{"formula": "MgAg₂Sn", "sg": "P4/mmm", "xc": "r²SCAN", "mean density of states in a window of roughly ±0.2 eV centred on EF [states/eV per atom]": 0.302, "directionally averaged bare plasma frequency [eV]": 7.722, "in-plane Drude plasma frequency [eV]": 7.507, "c-axis Drude plasma frequency [eV]": 8.136, "product of resistivity and electron mean free path, averaged over directions [10⁻¹⁶ Ω m²]": 10.70, "in-plane ρ0 × λ (⊥ c) [10⁻¹⁶ Ω m²]": 11.10}
{"formula": "Ti2Rh4SiGe", "sg": "Cmmm", "case": "+0.75% biaxial strain in the (001) plane", "xc": "GGA-PBEsol", "mean density of states in a window of roughly ±0.2 eV centred on EF [states/eV per atom]": 0.455, "energy difference ΔE with respect to the unstrained lattice [meV atom⁻¹]": 2.322, "average in-plane stress (σxx + σyy)/2 (tensile > 0) [GPa]": 3.599}
{"formula": "4H hexagonal Ag", "case": "+1.2% [112̄0] uniaxial strain", "xc": "WC", "mean density of states in a window of roughly ±0.2 eV centred on EF [states/eV per atom]": 0.280, "average vF [10⁵ m/s]": 13.40}
{"formula": "Zn₃Ir", "sg": "I4/mmm", "case": "at the lattice parameters of Zn₃Al", "xc": "HSE", "mean density of states in a window of roughly ±0.2 eV centred on EF [states/eV per atom]": 0.334, "average vF [10⁵ m/s]": 7.976}
{"formula": "LaIrAsO", "sg": "P4/nmm", "xc": "HSE", "mean density of states in a window of roughly ±0.2 eV centred on EF [states/eV per atom]": 0.230}
{"formula": "SrHgIn₂Ge", "sg": "I4mm", "case": "-2.4% biaxial strain parallel to (110)", "xc": "GGA-PBEsol", "mean density of states in a window of roughly ±0.2 eV centred on EF [states/eV per atom]": 0.304, "energy difference ΔE with respect to the unstrained lattice [meV atom⁻¹]": 5.517, "average in-plane stress (σxx + σyy)/2 (tensile > 0) [GPa]": -1.613}
{"formula": "CaScZn₄", "sg": "Pmmm", "case": "-2% biaxial strain parallel to (001)", "xc": "vdW-DF2", "mean density of states in a window of roughly ±0.2 eV centred on EF [states/eV per atom]": 0.645, "energy difference ΔE with respect to the unstrained lattice [meV atom⁻¹]": 5.759, "average in-plane stress (σxx + σyy)/2 (tensile > 0) [GPa]": -2.147}
{"formula": "TiVCSi", "sg": "P3̄m1", "xc": "r²SCAN", "mean density of states in a window of roughly ±0.2 eV centred on EF [states/eV per atom]": 0.406}